monoclinic Ba3MoO9Zr2 [C2/m], (100)-oriented surface, a half layer of O termination above BaZrO, from the bulk band edges / HSE06 / conduction band minimum below the vacuum level: 3.6 eV
double perovskite NiO6Sr2U, (010)-oriented surface, a half layer of O termination above a half layer of O and Sr / r²SCAN+U / Δz of surface O (positive away from the slab center): -0.21 angstrom
β-trisilicon tetranitride, oxygen–carbon defect pair (O_i–C_Si) / HSE06 (remark: C_Si–O_i(-4) can rearrange into a lower defect; some electrons of C_Si–O_i(-4) may be the host's own; C_Si–O_i(-4) may not be converged; C_Si–O_i can rearrange into a lower defect) / metastable (4-/3-) CTL above the VBM: 4.98 eV / metastable (4-/3-) CTL below the CBM: 0.80 eV
MgZnSe2 [Pmn21], Li on Zn's site, in the growth that favours it most / r²SCAN+rVV10 with HSE06 band edges (remark: further charges may be stable) / formation energy (EF = Eg/2): 0.02 eV
chalcopyrite cadmium silicon diarsenide, (110)-oriented surface, As termination above CdSi, from the bulk band edges / r2SCAN / conduction band minimum below the vacuum level: 4.0 eV [observed: CdSiAs2 (chalcopyrite, I-42d): electron affinity 3.85 eV]
half-Heusler PtSnTi, (111)-oriented surface, Ti termination above Pt, from the bulk band edges / r2SCAN / ionisation energy: 3.9 eV
orthorhombic Bi3O7Ru [C2221], (111)-oriented surface, O termination above O, 2 Bi (out of Bi2O) and O and, on the other side, O (out of Bi2O) termination above O / r2SCAN / avg. surface energy γs: 0.55 J m-2 / ESS − EV (filled surface states): 0.32 eV / isotropic part of the mean tensile surface stress: -0.3 N/m
orthorhombic Ca2O3Zn [Cmc21], iron substituting for zinc (Fe_Zn), in the growth regime where the defect forms most readily / r²SCAN with HSE06 band edges (remark: further charges may be stable) / formation energy (EF = Eg/2): -0.58 eV
alpha-aluminum(III) oxide, zirconium–zirconium defect pair (Zr_Al–Zr_Al) / HSE06 / (+/2+) CTL above the VBM: 4.91 eV / (+/2+) CTL below the CBM: 3.19 eV / (0/+) CTL above the VBM: 5.55 eV / (0/+) CTL below the CBM: 2.56 eV / (-/0) CTL above the VBM: 6.58 eV / (-/0) CTL below the CBM: 1.52 eV
monoclinic CuO8W2Yb [P2/c], (011)-oriented surface, a half layer of O termination above CuO / r2SCAN / work function φ: 6.7 eV
trigonal tellurium, tellurium self-interstitial (Te_i), in the growth regime where the defect forms most readily / r²SCAN+rVV10 with HSE06 band edges / formation energy (charge +2, Fermi level at VBM): 1.78 eV / formation energy (charge +1, Fermi level at VBM): 2.16 eV / formation energy (charge 0, Fermi level at VBM): 2.03 eV / formation energy (charge -2, Fermi level at VBM): 3.65 eV
monoclinic zirconium(IV) oxide, nitrogen–aluminum defect pair (N_O–Al_Zr) / r2SCAN (remark: Al_Zr–N_O(+4) has rearranged away from the named sites) / metastable (4+/5+) CTL above the VBM: -0.30 eV